First-principles data

formula; system; theory; remark; reaction threshold energy from thermochemistry at 0 K [eV]
gas-phase dissociative ionization e⁻ + Zn(Me-amd)2 → Zn(Me-amd) + Me-amd⁺ (rearranged) + 2 e⁻; Me-amd: N,N'-dimethylacetamidinato; r2SCAN-D4//ωB97X-D3(BJ); not checked against measurements; 11.75